DFT results

Tl3AsSeS2 (Cm) by HSE (remark: doubtful: it includes the strain energy of another functional's geometry) → energy of mixing from Tl3AsS3 and Tl3AsSe3 in the R3m structure -0.628 meV/atom